Computed values

formula	system	method	remark	EB(Ru 3d5/2) (EF = 0, calibrated to one experimental line) [eV]	Ru 3d5/2 binding energy shift relative to the substrate peak [eV]	initial-state contribution to the Ru 3d5/2 core-level shift relative to the substrate peak [eV]	Ru 3d5/2 XPS shift due to final-state effects, measured from the substrate's own peak [eV]
O-precovered Ru(0001) (0.25 ML, hcp sites, 2×2)	surface Ru atom (bonded to H, O and 9 Ru; 1.1 Å below the adsorbate-free surface's top heavy atom; one of 2 alike) beside reacted SiH3(NiPr2) (split into C6H14NSi (on O and Ru) and 3 × H (on Ru)), coverage = 0.99/nm2	r2SCAN ΔSCF on r2SCAN+rVV10 geometries	its lab check passed, but had no case like this; other products may be lower	279.99	0.00	0.09	-0.09